First-principles data

With DFT (LDA), we obtain for MgBrI in P63mc (at 4 GPa) a mean atomic volume of 25.6 A^3/atom. With LAK, we obtain for Ga$_7$N$_3$Sb$_2$As$_2$ in No. 1 a theoretical bandgap of 0.62 eV. Calculations on InAl$_6$P$_7$ in No. 160 (ε_[11$\bar{2}$0] = +2%, uniaxial) with hybrid DFT (HSE06) yield a theoretical bandgap of 1.63 eV. With DFT (PBEsol), we obtain for Al$_3$B$_2$Sb$_5$ in No. 119 (-4.5% isotropic strain within the (001) plane) a mean biaxial stress (tension positive) of -5.845 GPa. With hybrid DFT (HSE06), we obtain for Zr3Ni4Ge2Si2 in Immm a theoretical bandgap of 0.00 eV. With optB88-vdW, we obtain for MoOCl4 in I4 a bulk modulus B$_0$ of 18 GPa. Calculations on Cs$_2$NaZnF$_6$ in No. 225 with WC (remark: doubtful: the average over energy may be far from the value at the Fermi level itself, and can even change the other way) yield a density of electronic states g(E) within roughly 0.2 eV on either side of the Fermi level of 1.456 states/eV per atom. Calculations on ordered In$_{0.4}$Ga$_{0.6}$P$_{0.8}$As$_{0.2}$ in No. 8 with GLLB-SC yield a theoretical bandgap of 1.55 eV.